{"formula": "a-Co0.71Hf0.2Zr0.09", "xc": "DFT-r2SCAN", "remark": "a learned potential made the glass", "material density [g/cm^3]": 10.32, "mean number of nearest neighbours": 12.3, "mean bond distance [Å]": 2.695, "formation energy [eV per atom]": -0.0911}
{"formula": "non-crystalline Ge0.16Si0.45Te0.2Se0.19", "xc": "r2SCAN+rVV10", "remark": "a learned potential made the glass", "material density [g/cm^3]": 3.968, "elastic modulus [GPa]": 44.1, "mean number of nearest neighbours": 3.22, "mean bond distance [Å]": 2.430, "formation energy [eV per atom]": -0.00262}
{"formula": "amorphous Ge23S49.3Se27.7", "xc": "a learned potential", "mass density ρ_m [g/cm^3]": 2.877, "number density [atoms/nm³]": 31.85, "mean number of nearest neighbours per atom": 2.468}
{"formula": "non-crystalline B0.56Si0.23Ca0.21O1.51", "xc": "DFT-r2SCAN", "remark": "a learned potential made the glass", "DC dielectric constant": 5.65}
{"formula": "amorphous Si54B35Ti11 oxide", "xc": "r2SCAN+rVV10", "remark": "a learned potential made the glass", "material density [g/cm^3]": 2.278, "elastic modulus [GPa]": 50.4, "mean cationic coordination number ⟨CN⟩": 3.72, "mean bond distance [Å]": 1.574, "formation energy [eV per atom]": -2.85}
{"formula": "non-crystalline HfYOxNy (Hf:Y = 53:47, O:N = 78:22)", "xc": "r2SCAN+rVV10", "remark": "a learned potential made the glass", "material density [g/cm^3]": 7.553, "elastic modulus [GPa]": 129, "mean cationic coordination number ⟨CN⟩": 6.05, "mean bond distance [Å]": 2.211, "formation energy [eV per atom]": -3.30}
{"formula": "non-crystalline Sn0.12Ga0.1Te0.52S0.26", "xc": "r2SCAN with HSE06's shift", "remark": "a learned potential made the glass; this method failed a lab check: Tauc gap, between like materials", "calculated optical band gap (Tauc) [eV]": 0.569}
{"formula": "amorphous Zn55Sn45 oxide", "xc": "DFT-r2SCAN", "remark": "a learned potential made the glass", "DC dielectric constant": 14.5}